Q: What does RPBE//rev-vdW-DF2 give for CH3OH* dissociation to CH3* + OH* on Ru(10-15) with 1.8 acac/nm² preadsorbed (1.69 nm² cell, acac: acetylacetonate) (remark: not checked against measurements)?
A: The reaction energy with each species adsorbed separately is -0.86 eV.